First-principles data

According to PET-OMat-S (machine-learned potential), Sc2SeS in R3m has a formation energy of -1.76 eV/atom.